Computed values

According to DFT-r2SCAN, CNbTi (Cmmm) has a formation energy of -0.65 eV/atom.